Calculated properties

| Compound | Symmetry | Functional | Calculated density [g/cm³] | Formation energy with respect to competing phases [meV atom⁻¹] | Cohesive energy [eV/atom] | experiment |
|---|---|---|---|---|---|---|
| Cu2SiTe4Zn | I-4 | r²SCAN | 5.71 | 9 | 3.11 | Cu2SiTe4Zn (stannite, I-42m): density = 5.77 g/cm³ (300 K, X-ray) |